Computed values

With r²SCAN, we obtain for BaCaAg4Sn4 (Cmmm) an avg. distance from Ca to its 16 NNs of 3.678 angstrom.